Computed values

- fcc Fe (Fm-3m), substitutional Ge impurity, 1 out of 27: DFT-HSE06 DOS within ~0.4 eV of E_F 0.521 states/eV per atom, electron spin polarization in an energy window around E_F -59.71 %, largest local spin magnetic moment μ_spin 3.177 μ_B
- Fe2AlSi (Pm-3m), neutral Si vacancy (site 1 of 2), 32-atom cell, from the pure elements: DFT-r2SCAN defect formation energy 1.63 eV
- CuGa2Te4 (I-42m), (101)-oriented surface, 5.2 Å slab: DFT-r2SCAN work function φ 5.44 eV
- NbMoSe4 (R3m): HSE06+D3(BJ) DOS within ~0.4 eV of E_F 0.332 states/eV per atom
- ordered HfTaS0.5Se3.5 (P3m1), neutral interstitial Ta, cell size N_atoms = 36: rev-vdW-DF2 DOS within ~0.4 eV of E_F 0.482 states/eV per atom
- Sc2S3 (Fddd): DD-r2SCANH computed largest gap near E_F 2.231 eV, computed energy gap between occupied and unoccupied states 2.231 eV [measured: band gap 2.8 eV]
- Pt3NiAl2 (C2/m), Ir substituting for Pt (next to 6 Al, 2 Ni and 4 Pt), 1 in 18: r2SCAN+SOC DOS within ~0.4 eV of E_F 0.416 states/eV per atom
- In4PN3 (P6_3mc): M05-2X computed band gap 3.01 eV
- CdAl2SnO6 (R3), Na substitutional on Cd, 1 out of 7: GAM (remark: doubtful: the moment doesn't fit the electron count, so bands are partly filled on this k-mesh) total spin magnetic moment of the cell 0.521 μ_B, largest local spin magnetic moment μ_spin 0.027 μ_B
- CaCu4P2 (P42/mnm), (001) surface, 3.7 Å film: DFT-HSE06 computed band gap 1.11 eV
- TiSnS2Se2 (Imm2), Sb substitutional on Ti, 1 out of 6: DFT-r2SCAN DOS within ~0.4 eV of E_F 0.252 states/eV per atom
- rock-salt BaO (Fm-3m), Ce substitutional on Ba, 12.5% Ce substitution: DD-r2SCANH (remark: doubtful: the moment doesn't fit the electron count, so bands are partly filled on this k-mesh) computed largest gap near E_F 1.643 eV, computed energy gap between occupied and unoccupied states 0.000 eV, total spin magnetic moment of the cell 1.25 μ_B, largest local spin magnetic moment μ_spin 0.979 μ_B [measured: undoped BaO (rocksalt, Fm-3m): band gap 4.0 eV]
- CrAl (P4/nmm), neutral H interstitial, 32-atom cell: rVV10 DOS within ~0.4 eV of E_F 0.542 states/eV per atom
- KAuSe2 (P4/mbm): LAK computed largest gap near E_F 1.206 eV, computed energy gap between occupied and unoccupied states 1.206 eV
- CoHfF6 (R-3), neutral missing Hf atom, cell size N_atoms = 32: DFT-r2SCAN (remark: doubtful: the cell isn't fully relaxed) total spin magnetic moment of the cell 14.93 μ_B, largest local spin magnetic moment μ_spin 2.995 μ_B
- BaMgAg2In (I-4m2), Sr substitutional on Ba, 1 out of 5: DFT-HSE06 substitution energy E_sub 0.05 eV
- ordered Cs0.2Rb0.8I (R-3m), (11-20)-oriented surface, 7.8 Å slab: DFT-PBEsol ionization potential (IP) 5.09 eV
- Zr3Pd4Ge2Si2 (C2/m), neutral Pd-on-Ge antisite defect, cell size N_atoms = 33: DFT-r2SCAN mean radial displacement of the defect's first coordination shell (positive outward) 0.012 angstrom, maximum change in position of a host atom 0.185 angstrom
- Ta2WMo2Si3 (C2/c), Pb substitutional on Ta, 1 out of 8: r2SCAN+SOC DOS within ~0.4 eV of E_F 0.507 states/eV per atom
- LuYO4, (010) slab, thickness t ≈ 7 Å (ordered-cell indices): DFT-HSE06 ionization potential (IP) 5.24 eV
- MnFeZnAl (Pmmm): DFT-HSE06 volume 14.3 A^3/atom
- Ag7Cu3 (P4mm), (110)-oriented surface, 8.0 Å slab: DFT (LDA) (remark: doubtful: it includes the strain energy of another functional's geometry) surface formation energy 1.39 J/m2
- CaLa3Bi4 (Pm-3m), Y substitutional on La, 1 out of 12: DFT-PBEsol DOS within ~0.4 eV of E_F 0.688 states/eV per atom
- CuAl2-type Ta2Ni, Na substitutional on Ta, 1 out of 16: BEEF-vdW DOS within ~0.4 eV of E_F 0.938 states/eV per atom
- SrCu (Pnma): DFT (LDA) DOS within ~0.4 eV of E_F 0.548 states/eV per atom
- ordered In0.2Ga0.2Al0.6Sb (Imm2), neutral In-on-Al antisite defect (site 3 of 3), relative to the pure elements, supercell of 50 atoms: r2SCAN+SOC (remark: doubtful: it includes the strain energy of another functional's geometry) defect formation energy 0.08 eV
- In2Ga2Al3As7 (Cm): WC computed largest gap near E_F 0.234 eV, computed energy gap between occupied and unoccupied states 0.234 eV
- Mg4PbP2As2 (P4/mmm), neutral missing Pb atom, cell size N_atoms = 36: DFT (LDA) DOS within ~0.4 eV of E_F 0.528 states/eV per atom
- Sr3Pd6Bi2Sb (P-3m1), neutral missing Pd atom, cell size N_atoms = 36: DFT-r2SCAN mean radial displacement of the defect's first coordination shell (positive outward) -0.006 angstrom, maximum change in position of a host atom 0.168 angstrom
- ZrOTe (P4/nmm), I substitutional on Te, 1 out of 8: DFT-r2SCAN computed energy gap between occupied and unoccupied states 0.000 eV
- Co2P2O7 (P2_1/c), (010)-oriented surface, 14.5 Å slab: DFT-HSE06 (remark: not the ground state) largest local spin magnetic moment μ_spin 2.723 μ_B
- Cs3ReO4 (Imm2), Ru substitutional on Re, 1 out of 4: DFT-HSE06 cell parameter a 6.639 angstrom, cell length b 9.454 angstrom, unit cell dimension c 6.538 angstrom, mean dopant-site bond length (CN = 4) 1.815 angstrom, lattice volume change on a per-atom basis 0.588 %